First-principles data

low-density a-InGaZnO4 (ρ = 5.24 g/cm³), mean spectrum of 64 random O atoms, pristine, broadened by 1 eV, energies aligned to the experimental peak of ZnO by r²SCAN with half a core hole (remark: not checked against measurements; a learned potential made the glass) -> O K-edge XAS cross section at the maximum of the sole peak 1.00 Mb